Computed values

formula, case, method, remark, energy change on moving the solute from a substitutional site in bulk Mo to the most stable segregation site [eV]
Se solute atom in the [001]-tilt Σ5 (210) symmetric grain boundary of bcc Mo, one solute atom per 0.89 nm², DFT-r2SCAN, this method missed its lab check, -1.87